alpha-quartz O2Si (P3221), S-S pair (S(O)–S(O))
functional: DFT-HSE06
remark: shallow levels aren't counted
q_max (most positive stable charge): 2 e
minimum stable charge: 0 e

Zn(CrxFe1−x)2O4 (x = 0.25) (Fd-3m), random-alloy phase
functional: r2SCAN+U
average chromium–oxygen nearest-neighbour (NN) separation: 2.00 Å
average iron–oxygen nearest-neighbour (NN) separation: 2.03 Å